hexagonal Sb2Te, under +3% shear between [11-20] and [1-100] by r²SCAN → theoretical bandgap 0.00 eV
ilmenite-type zinc metagermanate, under +3% shear between [1-100] and [0001] by HSE → theoretical bandgap 4.41 eV
fct CoPt, biaxially strained by +4.5% in the (001) plane by PBEsol+DMFT → theoretical bandgap 0.00 eV [measured: unstrained CoPt (phase not stated): band gap = 0 eV (metallic, no gap)]
triclinic SnC2N2Se2 (P-1) by HSE → theoretical bandgap 2.88 eV